Simulation summary

- PbSeO3 [P21/m], sheet, 1 layer: rVV10 cleavage energy Ecl 0.78 J m-2
- GaInSeTe [No. 160], freestanding sheet, N = 3 layers: PBE+D3(BJ) cleavage energy Ecl 0.34 J m-2